Computed values

dissociative electron attachment to gas-phase C2H4 yielding C2H3⁻ + H, parent molecule: ethylene | ωB97M-V//ωB97X-D3(BJ) (remark: not checked against measurements) | thermodynamic threshold (T = 0 K) 4.00 eV